Calculations on Heusler YPd2In (r2SCAN-relaxed structure) with r2SCAN + Boltzmann transport with a constant relaxation time (remark: this method missed its lab check on Hall coefficients for a constant mean free path; the lattice has imaginary phonons at 295 K in one or more functionals; the mean Hall coefficient's sign depends on the scattering that is assumed) yield a 295 K ordinary Hall coeff. (low field, − for electrons, + for holes) of -0.001 ×10⁻¹⁰ m³/C.

Calculations on B2 LaTl (r2SCAN-relaxed structure) with HSE06 + Boltzmann transport with a constant mean free path (remark: the same calculation in r2SCAN missed its lab check; the mean Hall coefficient's sign depends on the scattering that is assumed) yield a 295 K ordinary Hall coeff. (low field, − for electrons, + for holes) of 0.602 ×10⁻¹⁰ m³/C.